[r²SCAN] PtAl2 in Fm-3m, #225, S interstitial, ground-state site, S displaces host Pt from its site, 8-fold Al coordination, ejected Pt off the lattice: q_Bader(S) = -1.84 e, volume of the S atom's Bader basin = 26.8 Å^3
[r²SCAN] a-InGaO (In:Ga = 1:1), O atom (bonded to 2 In and 1 Ga; 3.49 Å from the defect) at an O vacancy holding two H (charge +2; as one H on metal and a hydroxyl; the missing O was bonded to 3 Ga; nearest metals Ga at 1.9 Å, Ga at 2.0 Å, Ga at 2.4 Å, In at 3.3 Å and Ga at 3.3 Å) (remark: not checked against measurements; a learned potential made the glass; without the cell's charged background, about 0.2 eV higher per unit of positive charge; with the core hole its sign may differ): O 1s binding energy shift in the initial-state approximation, relative to the O mean in the pristine film = -0.02 eV, initial-state chemical shift of the O 1s XPS binding energy from the same atom's defect-free value = 0.30 eV